Calculated properties

We ran PBEsol ΔSCF on HSE06 geometries on an As atom (bonded to 1 Si at 2.41 Å, 1 Ga at 2.61 Å and 2 In at 2.67 to 2.73 Å; bonded to the added Si; 1.9 Å into the In0.5Ga0.5As from the interface) at a Ga dangling bond (backed by two As and one O) with Si in place of the Ga (charge +2; 0.9 Å into the In0.5Ga0.5As from the interface) in a stack of overlayer of Al₂O₃ on (001)-oriented In₀.₅Ga₀.₅As terminated by cations (remark: atoms' shifts narrowly missed their lab check; one small model of the interface; the alloy is an ordered stand-in; includes a wider rearrangement of the stack; the defect has rebonded away from its first site) and found that its core-level As 3d binding-energy shift (relative to the same atom without the defect) is 0.78 eV, its initial-state part of the As 3d shift (relative to the same atom without the defect) is 0.90 eV and its final-state (screening) part of the As 3d shift (relative to the same atom without the defect) is -0.12 eV.
When a Te–vacancy defect pair (Te_As–V_Ga) in CuAu-I ordered In₀.₅Ga₀.₅As (space group P4̄m2) (In and Ga in alternate (001) planes (the real alloy is mostly random), charge -2, atom: As with 1 Ga at 2.43 Å and 2 In at 2.60 Å, 2.2 Å from the defect) is calculated with PBEsol ΔSCF on r2SCAN geometries (remark: such values missed their lab check; one k-point can split like atoms by about 0.3 eV), the core-level As 3d binding-energy shift (relative to the perfect crystal) is -0.88 eV.